Computed values

1. AgHfZr in P4/nmm, no. 129, constrained to the ZrTaAg lattice: HSE06 hybrid DFT calculated band gap 0.00 eV
2. ZnCu2SiS4 in Pmn21: r2SCAN meta-GGA calculated band gap 1.79 eV [experiment: band gap = 3.04 eV (orthorhombic, wurtzite-derived)]
3. AlAsSZn in R3m, no. 160, (0001)-plane biaxial strain: -3.6%: LC-ωPBE calculated band gap 6.77 eV
4. AgNb2Ru in P4/mmm, no. 123: DFT (PBEsol) calculated band gap 0.00 eV
5. BaMn2Sn2 in I4/mmm, +0.75% shear strain between [100] and [001]: r2SCAN meta-GGA calculated band gap 0.00 eV
6. In2Ir2La in I4/mmm, no. 139: HISS+SOC calculated band gap 0.00 eV
7. Au2GaSnSr in Imm2, no. 44: HSE03 calculated band gap 0.00 eV
8. VB in Pnma: HISS calculated band gap 0.00 eV [experiment: VB (Cmcm): band gap = 0 eV (metallic, no gap)]